Computed values

| compound | symmetry | theory | remark | result |
|---|---|---|---|---|
| Al₃AgP₂Te₂ | No. 115 | r2SCAN meta-GGA | without LO-TO splitting | maximum zone-center phonon frequency (no LO-TO splitting) 422 cm-1 |
| MnMo₂Fe | No. 216 | MS2 | doubtful | formation energy from the elements 0.14 eV per atom |